According to r2SCAN with HSE06 band edges, the point defect Te<sub>I</sub> in DyBi<sub>2</sub>O<sub>4</sub>I (P4/mmm) has an emission width at 300 K (electron capture at charge 0) of 0.36 eV.
At the r2SCAN with HSE06 band edges level, the point defect Mg<sub>Al</sub> in CaTi2O4-type MgAl<sub>2</sub>O<sub>4</sub> (remark: further charges may be stable) shows an emission width at 300 K (electron capture at charge 0) of 0.81 eV.
At the r2SCAN with HSE06 band edges level, Mg on Sc's site in Sr2ScGaS5 (Cmc21) shows an emission width at 300 K (electron capture at charge 0) of 0.44 eV.
According to r2SCAN with HSE06 band edges, Al on Si's site in tetragonal SiS2 (I-42d) (remark: further charges may be stable) has an emission width at 300 K (electron capture at charge 0) of 0.41 eV.
According to r2SCAN with HSE06 band edges, the point defect Sb<sub>La</sub> in LaSbO<sub>4</sub> (P2<sub>1</sub>/c) (remark: further charges may be stable) has an emission width at 300 K (electron capture at charge +2) of 0.70 eV.
According to r2SCAN with HSE06 band edges, Ba on Rb's site in Rb2Na3ReO6 (C2/m) (remark: further charges may be stable) has an emission width at 300 K (hole capture at charge 0) of 0.62 eV.
At the r2SCAN with HSE06 band edges level, Fe on Zn's site in BaZn2O3 (Immm) shows an emission width at 300 K (electron capture at charge +2) of 0.67 eV.
According to r2SCAN+rVV10 with HSE06 band edges, the point defect Mg<sub>Li</sub> in Rb<sub>5</sub>LiO<sub>2</sub>Te (P4/mmm) has an emission width at 300 K (hole capture at charge 0) of 0.39 eV.